[LDA] Sc7PS5 [Cmcm]: V/N = 17 Å^3/atom
[HISS] Na2Li2B2O5 [Cmcm]: calculated Eg (HISS) = 7.24 eV, calculated smallest vertical gap relative to the band gap Eg, both from HISS = 0.00 eV
[HSE06] LiYSiO4 [P21/c]: calculated minimum direct band gap = 6.99 eV, density = 3.77 g/cm3, formation energy with respect to competing phases = -8 meV per atom
[r2SCAN] ZrNiIr [Imma], (103) surface, no spin: surface energy per unit area = 2.4 J m⁻²
[r2SCAN+DMFT at 600 K with no U on the anions] SrNiN [Pnma]: optical spectral weight ratio SW_DMFT/SW_band (0.5 eV cutoff) = 90 %, visible light transmittance of a 10 nm metal film (DMFT) = 66 %, DMFT solar absorptance of a flat surface = 67.5 %, DMFT absorption coefficient at 5000 nm = 16.4 per μm, DMFT reflectance at 5000 nm = 64 %, Eg from paramagnetic DMFT optics = 0.0 eV
[r2SCAN] Cr2GaC (0001) [P63/mmc]: surface energy per unit area = 2.1 J m⁻²
[r2SCAN, from the elastic constants] tetragonal zircon BiVO4: polycrystalline P-wave velocity VP = 5.29 km/s, polycrystalline transverse sound velocity = 2.46 km/s, θD from the elastic constants Cij = 327 K
[r2SCAN, with independent particles] CaPd6Sb4 [P-6m2]: k_film(365 nm) = 2.05, index of refraction of the film at 365 nm = 2.24
[r2SCAN] Mg2Ti5C3 [R-3m]: bulk resistivity at room temperature = 20 μΩ·cm
[HSE06] AgZn2InTe4 [I-42m]: calculated band gap Eg = 1.5 eV
[r2SCAN] MnSc2O4 [Fd-3m]: formation energy per atom = -3.3 eV per atom
[r2SCAN] KPd4Tl6 [I-42m]: V/N = 24 Å^3/atom
[PBEsol, for the best-conducting or the mean polarisation] La2ON [R-3m], wavelength: 633, thickness: 10: ħω_p of the lowest plasmon (most conductive polarisation or polarisation average) = 1.99 eV
[HSE06] Ca2ZrF8 [P-421c]: calculated minimum direct band gap = 9.00 eV, calculated energy gap including spin-orbit interaction = 8.96 eV
[HSE06] Li4TiO4 [Cmcm]: formation energy per atom = -2.5 eV per atom
[HSE06] Sn3Se4 [Pbam]: calculated minimum direct band gap = 0.29 eV